Calculated properties

Formula, Symmetry, Method, Mean atomic volume [Å3/atom]
Mg4CdS5, R3m, MACE-MPA-0 (machine-learned potential), 23.8